Simulation summary

diffusion of the Si self-interstitial along the coincidence interface of B20 CoSi(001) with TiN(001), 4:9 surface unit cells, twist angle 0°, in-plane strain in TiN of -2.4% and -2.4% by DFT (r2SCAN) (remark: this method missed its lab check; an idealized interface; the host has moments that may be an artifact; not relaxed in its magnetic state; the defect's lowest form includes an antisite, and might come apart; r2SCAN probably overstates its magnetism; the interface was relaxed in a higher electronic state) -> excess migration barrier over bulk for the easiest direction 1.26 eV, migration barrier in the easiest direction minus the bulk's, plus the segregation energy -3.33 eV
diffusion of the pair of substitutional P and a vacancy on Ti sites along the (113) twin boundary in C54 TiSi2, with a the shortest axis and c the longest by RPBE (remark: not checked against measurements; a path might leave an antisite behind; may depend on the cell's width; the defect's lowest form includes an antisite, and might come apart; a lower path may exist) -> excess migration barrier over bulk for the easiest direction 1.33 eV, migration barrier in the easiest direction minus the bulk's, plus the segregation energy -2.76 eV